Calculated properties

[BLYP] GaAuCuLaGe (P-4m2, #115), m/n superlattice, m = 2, n = 2 (remark: doubtful: it includes the strain energy of another functional's geometry): formation energy = -0.45 eV/atom